Calculated properties

1. reduced-density amorphous InGaZnO4 (ρ = 4.75 g cm⁻³), O atom (bonded to 2 Ga and 1 Zn at 1.83 to 1.92 Å), quenched structure 5, no defects: HSE06 on r2SCAN geometries (remark: such values missed their lab check; a learned potential made the glass) ¹⁷O quadrupole coupling C_Q (eQV_zz/h) 5.64 MHz